DFT-HSE06 gives V_C near the interface of SiO2 on polar 4H-SiC surfaces (interface model 3) (SiC side of interface 1 between Si-face 4H-SiC(0001) and SiO2, depth 6.4 Å, site with bonds to 4 Si) (remark: one site in one model; this method missed its lab check) a vertical (+1 → 0) level relative to the valence band maximum of 4H-SiC of 2.26 eV, a lattice relaxation energy following the vertical +1 → 0 transition of 0.65 eV, a vertical (0 → +1) level relative to the valence band maximum of 4H-SiC of 0.89 eV, a lattice relaxation energy following the vertical 0 → +1 transition of 0.71 eV and a ΔQ between the relaxed geometries of charge states +1 and 0 of 2.2 amu^½ Å.